Formula, Symmetry, Method, Remark, Formation energy referenced to the P4/nmm phases of BaCoSi and BaCoGe [meV/atom]
Ba₂Co₂SiGe, "Imma, orthorhombic", SOGGA, doubtful: it includes the strain energy of another functional's geometry, 0.244